First-principles data

With WC, we obtain for ordered Cd0.5Hg0.5S (space group R3m) (+1% uniaxial strain along [11-20]) (remark: without LO-TO splitting) a highest optical phonon frequency at Γ of 310 cm⁻¹.
With DFT (PBEsol), we obtain for ScCu2AlO4 (scandium copper aluminum oxide) (space group P-3m1) (remark: without LO-TO splitting) a highest optical phonon frequency at Γ of 760 cm⁻¹.